Simulation summary

According to PBEsol+D3(BJ), SiGeSb2Se6 (R-3) (R-3-ordered, unlike-pair fraction 0%) (remark: doubtful: it includes the strain energy of another functional's geometry) has an energy relative to the R3 order of 2.568 meV/atom. At the HSE06 hybrid DFT level, Rh4BiP3S4 (P1) (P1-ordered, unlike-pair fraction 42%) shows an energy relative to the R3 order of -10.85 meV/atom. At the DFT-LDA level, As3SeS2Cl3 (P1) (P1-ordered, unlike-pair fraction 53%) (remark: doubtful: it includes the strain energy of another functional's geometry) shows an energy relative to the R3 order of 46.57 meV/atom. At the CAM-B3LYP level, Ca2NiPdO6 (R-3) (R-3-ordered, unlike-pair fraction 100%) (remark: doubtful: it includes the strain energy of another functional's geometry) shows an energy relative to the R3 order of 1.545 meV/atom. According to r²SCAN+D3(BJ), HfZrSnSe6 (R-3) (R-3-ordered, unlike-pair fraction 100%) has an energy relative to the R3 order of 0.098 meV/atom. At the revTPSS level, ScIn3S6 (R32) (R32-ordered, unlike-pair fraction 38%) (remark: doubtful: it includes the strain energy of another functional's geometry) shows an energy relative to the R3 order of -0.093 meV/atom. According to HSE03, PtNi3S6 (R-3) (R-3-ordered, unlike-pair fraction 50%) (remark: doubtful: it includes the strain energy of another functional's geometry) has an energy relative to the R3 order of -3.566 meV/atom. According to vdW-DF2, Ge2AlTaO6 (R-3) (R-3 order with 100% unlike pairs) (remark: doubtful: it includes the strain energy of another functional's geometry) has an energy relative to the R3 order of 0.069 meV/atom. According to SevenNet-l3i5 (machine-learned potential), TiZrSnS6 (R-3) (R-3 order with 0% unlike pairs) (remark: doubtful: it includes the strain energy of another functional's geometry) has an energy relative to the R3 order of -7.018 meV/atom. According to DFT-LDA, HfTiSnS6 (R-3) (R-3 order with 0% unlike pairs) (remark: doubtful: it includes the strain energy of another functional's geometry) has an energy relative to the R3 order of 7.278 meV/atom. At the vdW-DF-C09 level, Li2SiWO6 (R-3) (R-3 order with 0% unlike pairs) (remark: doubtful: it includes the strain energy of another functional's geometry) shows an energy relative to the R3 order of 183.4 meV/atom.